Ba₂Bi₃ [P4/mbm]; r2SCAN+rVV10; Vzz(Ba): 4.73 ×10²¹ V/m²; EFG asymmetry (Ba): 0.04; size of the Ba NMR quadrupolar coupling CQ: 27.0 MHz; highest ν_NQR(Ba): 13.5 MHz
AlSBr [C2/m]; r2SCAN+rVV10; Vzz(Al): -1.48 ×10²¹ V/m²; EFG asymmetry (Al): 0.99; size of the Al NMR quadrupolar coupling CQ: 5.24 MHz; highest ν_NQR(Al): 1.39 MHz; Vzz(S): -3.81 ×10²¹ V/m²; EFG asymmetry (S): 0.92
FePt₅Ga₂ [Cmmm]; DFT-r2SCAN; Vzz(Fe): 4.16 ×10²¹ V/m²; EFG asymmetry (Fe): 0.11; Vzz(Ga): -0.66 ×10²¹ V/m²; EFG asymmetry (Ga): 0.82; size of the Ga NMR quadrupolar coupling CQ: 2.74 MHz; highest ν_NQR(Ga): 1.52 MHz
Y₆CoZn₅ [Immm]; DFT-r2SCAN; Vzz(Co): 0.40 ×10²¹ V/m²; EFG asymmetry (Co): 0.97; size of the Co NMR quadrupolar coupling CQ: 4.05 MHz; highest ν_NQR(Co): 0.781 MHz
Na₂MgPt₂O₆ [C2/m]; DFT-r2SCAN; Vzz(Na): -0.68 ×10²¹ V/m²; EFG asymmetry (Na): 0.45; size of the Na NMR quadrupolar coupling CQ: 1.71 MHz; highest ν_NQR(Na): 0.883 MHz; Vzz(Mg): 1.37 ×10²¹ V/m²; EFG asymmetry (Mg): 0.67
Sc₂Ni₁₇ [R3̄m]; DFT-r2SCAN; Vzz(Sc): 1.47 ×10²¹ V/m²; EFG asymmetry (Sc): 0.00; size of the Sc NMR quadrupolar coupling CQ: 7.80 MHz; highest ν_NQR(Sc): 1.67 MHz
Zr₅SiSb₂ [I4/mcm]; DFT-r2SCAN; Vzz(Si): 4.41 ×10²¹ V/m²; EFG asymmetry (Si): 0.00; Vzz(Sb): 12.1 ×10²¹ V/m²; EFG asymmetry (Sb): 0.98; size of the Sb NMR quadrupolar coupling CQ: 159 MHz; highest ν_NQR(Sb): 42.1 MHz
Pu₂Ti₂O₅S₂ [I4/mmm]; DFT-r2SCAN; Vzz(Ti): 2.72 ×10²¹ V/m²; EFG asymmetry (Ti): 0.00; size of the Ti NMR quadrupolar coupling CQ: 16.2 MHz; highest ν_NQR(Ti): 3.48 MHz; Vzz(S): 0.46 ×10²¹ V/m²; EFG asymmetry (S): 0.00
SrCdP2O7 [P21/c]; DFT-r2SCAN; Vzz(Sr): -1.46 ×10²¹ V/m²; EFG asymmetry (Sr): 0.87; size of the Sr NMR quadrupolar coupling CQ: 10.8 MHz; highest ν_NQR(Sr): 1.68 MHz; Vzz(Cd): 12.4 ×10²¹ V/m²; EFG asymmetry (Cd): 0.30
ordered CaCuSb₀.₅P₀.₅ [P6̄m2]; DFT-r2SCAN; Vzz(Ca): -0.19 ×10²¹ V/m²; EFG asymmetry (Ca): 0.00; size of the Ca NMR quadrupolar coupling CQ: 0.188 MHz; highest ν_NQR(Ca): 0.040 MHz; Vzz(Sb): 4.44 ×10²¹ V/m²; EFG asymmetry (Sb): 0.00
YZr₃Co₈ [R3m]; DFT-r2SCAN; Vzz(Y): -0.33 ×10²¹ V/m²; EFG asymmetry (Y): 0.00
La₂Te₄O₁₁ [C2/c]; DFT-r2SCAN; Vzz(La): -6.04 ×10²¹ V/m²; EFG asymmetry (La): 0.70; size of the La NMR quadrupolar coupling CQ: 30.1 MHz; highest ν_NQR(La): 6.11 MHz
SrCr(AsO₄)₂ [C2/m]; r2SCAN+U; Vzz(Sr): -9.20 ×10²¹ V/m²; EFG asymmetry (Sr): 0.31; size of the Sr NMR quadrupolar coupling CQ: 67.8 MHz; highest ν_NQR(Sr): 11.2 MHz; Vzz(Cr): 7.23 ×10²¹ V/m²; EFG asymmetry (Cr): 0.79
Ba₂AgAl₄Si₃ [P4̄m2]; DFT-r2SCAN; Vzz(Ba): -3.44 ×10²¹ V/m²; EFG asymmetry (Ba): 0.54; size of the Ba NMR quadrupolar coupling CQ: 19.6 MHz; highest ν_NQR(Ba): 10.3 MHz; Vzz(Ag): -10.0 ×10²¹ V/m²; EFG asymmetry (Ag): 0.00
Y₃CSb [P4/mbm]; DFT-r2SCAN; Vzz(C): 0.17 ×10²¹ V/m²; EFG asymmetry (C): 0.00; Vzz(Sb): 8.69 ×10²¹ V/m²; EFG asymmetry (Sb): 0.17; size of the Sb NMR quadrupolar coupling CQ: 114 MHz; highest ν_NQR(Sb): 34.0 MHz
Ti₂Ni₂SnSb [R3m]; DFT-r2SCAN; Vzz(Sn): 0.62 ×10²¹ V/m²; EFG asymmetry (Sn): 0.00; Vzz(Sb): -0.76 ×10²¹ V/m²; EFG asymmetry (Sb): 0.00; size of the Sb NMR quadrupolar coupling CQ: 9.98 MHz; highest ν_NQR(Sb): 2.99 MHz
Ca3In2Ge4 [C2/m]; DFT-r2SCAN; Vzz(In): 8.86 ×10²¹ V/m²; EFG asymmetry (In): 0.48; size of the In NMR quadrupolar coupling CQ: 165 MHz; highest ν_NQR(In): 27.1 MHz
ScPd₅Se [P4/mmm]; DFT-r2SCAN; Vzz(Sc): 0.02 ×10²¹ V/m²; Vzz(Se): 7.01 ×10²¹ V/m²; EFG asymmetry (Se): 0.00
RbAg₃Ca₄F₁₂ [Im3̄]; DFT-r2SCAN; Vzz(Rb): 0.00 ×10²¹ V/m²; Vzz(Ag): 15.4 ×10²¹ V/m²; EFG asymmetry (Ag): 0.07; Vzz(Ca): -0.16 ×10²¹ V/m²; EFG asymmetry (Ca): 0.00; size of the Ca NMR quadrupolar coupling CQ: 0.158 MHz
CaHg2Br6 [C2/c]; r2SCAN+rVV10; Vzz(Ca): 0.47 ×10²¹ V/m²; EFG asymmetry (Ca): 0.71; size of the Ca NMR quadrupolar coupling CQ: 0.462 MHz; highest ν_NQR(Ca): 0.094 MHz
Pd7InGa2 [I4/mmm]; DFT-r2SCAN; Vzz(In): -1.99 ×10²¹ V/m²; EFG asymmetry (In): 0.00; size of the In NMR quadrupolar coupling CQ: 37.1 MHz; highest ν_NQR(In): 6.19 MHz; Vzz(Ga): -0.60 ×10²¹ V/m²; EFG asymmetry (Ga): 0.00
Ti₂V₃Cr [R3̄m]; DFT-r2SCAN; Vzz(Ti): 0.41 ×10²¹ V/m²; EFG asymmetry (Ti): 0.00; size of the Ti NMR quadrupolar coupling CQ: 2.45 MHz; highest ν_NQR(Ti): 0.525 MHz; Vzz(V): -0.37 ×10²¹ V/m²; EFG asymmetry (V): 0.65
YFe₄As₂ [P4₂/mnm]; DFT-r2SCAN; Vzz(Y): 1.76 ×10²¹ V/m²; EFG asymmetry (Y): 0.28; Vzz(Fe): 1.70 ×10²¹ V/m²; EFG asymmetry (Fe): 0.15; Vzz(As): 4.27 ×10²¹ V/m²; EFG asymmetry (As): 0.37
erbium rhodium boride [P4₂/nmc]; DFT-r2SCAN; Vzz(Rh): -3.00 ×10²¹ V/m²; EFG asymmetry (Rh): 0.49; Vzz(B): -0.43 ×10²¹ V/m²; EFG asymmetry (B): 0.48; size of the B NMR quadrupolar coupling CQ: 0.423 MHz; highest ν_NQR(B): 0.220 MHz